Simulation summary

Crystal	Space group	Case	Functional	Electron affinity [eV]
Li2SnO3	Cmc2_1, no. 36	(1 0 0)-oriented surface, 5.0 Å thick film	optB88-vdW	3.75
YS2	C2/m, no. 12	(0 1 0)-oriented surface, 4.3 Å thick film	r²SCAN	3.23
MgSiPAs	Cc, no. 9	(0 1 0)-oriented surface, 4.1 Å thick film	GGA-PBEsol	4.29
Sc2InN3	Cmcm, no. 63	(0 0 1)-oriented surface, 9.1 Å thick film	HSE	2.01